Task: estimate the r2SCAN result for orthorhombic La7Ru2Sn2 [Imm2].
Answer: plasma frequency 1.57 eV, rms Fermi velocity 1.77 ×10⁵ m/s, resistivity times mean free path 38.9 ×10⁻¹⁶ Ω m², lowest plasma frequency 1.25 eV, highest plasma frequency 1.81 eV and resistivity times mean free path along best axis 30.8 ×10⁻¹⁶ Ω m²